Calculations on Tc3N in P-6m2, #187 with phonons alone in r²SCAN, at 300 K yield an electron mean free path λ at 300 K (r2SCAN) of 5.7 nm. With phonons alone in r²SCAN, at 300 K, we obtain for DyScSb2 in R-3m an electron mean free path λ at 300 K (r2SCAN) of 31.4 nm. Calculations on Be4Ti3C5 in R-3m, #166 with phonons alone in r²SCAN, at 300 K yield an electron mean free path λ at 300 K (r2SCAN) of 20.1 nm. Calculations on TiUPa in P-3m1, #164 with phonons alone in r²SCAN, at 300 K yield an electron mean free path λ at 300 K (r2SCAN) of 5.6 nm. Calculations on ZnCuDySi2 in I-4m2, #119 with phonons alone in r²SCAN, at 300 K yield an electron mean free path λ at 300 K (r2SCAN) of 9.9 nm. With phonons alone in r²SCAN, at 300 K, we obtain for CaMg in Pm-3m an electron mean free path λ at 300 K (r2SCAN) of 13.5 nm. With phonons alone in r²SCAN, at 300 K, we obtain for ScTbB4 in P6/mmm, #191 an electron mean free path λ at 300 K (r2SCAN) of 9.8 nm. With phonons alone in r²SCAN, at 300 K, we obtain for Ti2NbWC4 in P2/m an electron mean free path λ at 300 K (r2SCAN) of 3.2 nm.